DFT results

Crystal  Symmetry  System  Functional  Result
Hf3W2 intermetallic  R-3m  on the lattice of Ta3W2  DFT (r2SCAN)  mean distance to the nearest neighbour 2.676 Å; mean distance from the Hf site to its 14 nearest neighbours 2.997 Å
Al6PAs5  P3m1  on the lattice of Ga6PAs5  DFT (r2SCAN)  mean distance to the nearest neighbour 2.428 Å; mean distance from the Al site to its 4 nearest neighbours 2.438 Å
MgZn2S2Se  P3m1  +1% biaxial strain in the (0001) plane, other dimensions held  DFT (PBEsol)  mean distance to the nearest neighbour 2.367 Å; shortest distance from Se to its first shell of neighbours 2.444 Å; longest distance from Se to its first shell of neighbours 2.589 Å
LaGaOTe2  Pca21  on the lattice of LaGaOSe2  hybrid DFT (HSE06)  mean distance to the nearest neighbour 2.454 Å; mean distance from the Te site to its first shell of neighbours 2.560 Å
K3TaO8 (potassium tantalum oxide)  I-42m  on the lattice of Rb3TaO8  DFT (PBEsol)  mean distance to the nearest neighbour 1.870 Å; mean distance from the K site to its first shell of neighbours 3.033 Å
CdCo2P2 (cadmium cobalt phosphide)  I4/mmm  +1.5% biaxial strain in the (100) plane, other dimensions held  DFT (r2SCAN)  mean distance to the nearest neighbour 2.376 Å; shortest distance from P to its first shell of neighbours 2.233 Å; longest distance from P to its first shell of neighbours 2.269 Å
Cs2LiAlCl6 (cesium lithium aluminum chloride)  Fm-3m  +2.25% biaxial strain in the (111) plane, other dimensions held  hybrid DFT (HSE06)  mean distance to the nearest neighbour 2.655 Å; shortest distance from Al to its first shell of neighbours 2.362 Å; longest distance from Al to its first shell of neighbours 2.362 Å
BaIr2P2 (barium iridium phosphide)  I4/mmm  on the lattice of BaIr2As2  DFT (r2SCAN)  mean distance to the nearest neighbour 2.612 Å; mean distance from the P site to its 4 nearest neighbours 2.391 Å
CaFeOS  P2_1  +2.4% biaxial strain in the (100) plane, other dimensions held  hybrid DFT (HSE06)  mean distance to the nearest neighbour 2.168 Å; shortest distance from Ca to its first shell of neighbours 2.332 Å; longest distance from Ca to its first shell of neighbours 2.342 Å
NaHgSbS4  I-4  on the lattice of NaHgPS4  DFT (r2SCAN)  mean distance to the nearest neighbour 2.422 Å; mean distance from the Sb site to its 4 nearest neighbours 2.345 Å
InSn intermetallic  P4/mmm  +2% uniaxial strain along [100], other dimensions held  DFT (r2SCAN)  mean distance to the nearest neighbour 3.200 Å; shortest distance from Sn to its first shell of neighbours 3.200 Å; longest distance from Sn to its first shell of neighbours 3.483 Å
HfMoSe2Te2  P-6m2  on the lattice of TiMoSe2Te2  rVV10  mean distance to the nearest neighbour 2.742 Å; mean distance from the Hf site to its 6 nearest neighbours 2.877 Å